Formula, Space group, Case, Theory, Remark, Result
YBrClI, P-1, +0.5% [010] uniaxial strain, RS-DDH, -, calculated band gap 4.24 eV
La4Ru4AlGa, C2, "+2.4% equibiaxial strain in (100), other strain components zero", PBEsol, -, calculated band gap 0.00 eV
Ir3Zn4, R-3m, -, PET-OMat-S (machine-learned potential), without LO-TO splitting, highest zone-center phonon frequency 236 cm⁻¹
Sc2Nb2Fe2SiGe3, Cm, -, HSE06, -, calculated band gap 0.00 eV
MnFe3, Pmmn, -, PBEsol, -, net magnetic moment 0.00 μB per atom
Fe3Co3Ni2, Immm, -, PBEsol, -, net magnetic moment 1.80 μB per atom
Mg2SnSiN4, I-42m, under an applied pressure of 4.5 GPa, PBEsol+D3, -, mean electron effective mass 0.25 electron masses
Ga4B3P7, R3, -, PBEsol, -, calculated smallest direct gap 1.966 eV